DFT results

AM05 gives the point defect Ta_W in Nb3WC4 [#166] (1 out of 4) a density of states within about 0.4 eV of the Fermi energy of 0.374 states/eV per atom. r2SCAN+rVV10 predicts that Hf3NiGe2 [#62] has a density of states within about 0.4 eV of the Fermi energy of 0.530 states/eV per atom. r2SCAN predicts that the point defect Li_Ag (site 6 of 6) in Ag2Cu [#156] (1 out of 24) has a density of states within about 0.4 eV of the Fermi energy of 0.264 states/eV per atom. OFR2 gives a neutral Ni vacancy in NiAl4 [I4/mmm] (45-atom cell) (remark: doubtful) a density of states within about 0.4 eV of the Fermi energy of 0.380 states/eV per atom. HSE06 predicts that the point defect S_Te (site 1 of 2) in Y8SbTe4Se3 [#166] (1 out of 8) has a density of states within about 0.4 eV of the Fermi energy of 0.373 states/eV per atom. BLYP gives Fe2Au4Pd3 [C2/m] a density of states within about 0.4 eV of the Fermi energy of 0.807 states/eV per atom, a near-E_F spin polarization of -65.15 % and a maximum site-projected spin moment of 3.145 μB. MS-B86bl predicts that the point defect Au_Nb in A15 Nb3Al [#223] (1 out of 24) has a density of states within about 0.4 eV of the Fermi energy of 1.013 states/eV per atom. HSE06 gives Bi substituting for Sb (site 1 of 2) in Ti11Sb5 [C2] (1 in 10) a density of states within about 0.4 eV of the Fermi energy of 0.631 states/eV per atom.